DFT results

CeAg3Br2Cl6 (C2/m) was studied in r2SCAN+rVV10, where its shortest Ag–Br bond length equals 2.63 angstrom and its shortest Ce–Cl bond length equals 2.63 angstrom.
NaAu3HfTe4 (#215) was studied in r2SCAN+rVV10, where its energy above the convex hull equals 103 meV/atom, its cohesive energy (E_coh) equals 3.70 eV/atom, its calculated density equals 7.91 g/cc and its SOC-corrected formation energy equals -0.440 eV/atom.
Within r2SCAN+rVV10, RbUI2Br8 (P-1) is found to have a U-projected spin moment magnitude from a calculation with spin-orbit coupling of 1.09 μB.
Within r2SCAN meta-GGA, Ti11Ir4Zn9 (Cmmm) is found to have a net magnetic moment μ of 0.12 μB per atom.